Computed values

CaTaNi4Pd2 in P-4m2 / MACE-MPA-0 (machine-learned potential) / enthalpy of mixing ΔH_mix from the P4/mmm end members CaTaPd6 and CaTaNi6: 29.99 meV atom⁻¹